Q: What does MACE-MPA-0 (machine-learned potential) give for InAu$_{2}$Sb in No. 2?
A: The ΔE$_{f}$ is -0.1 eV per atom.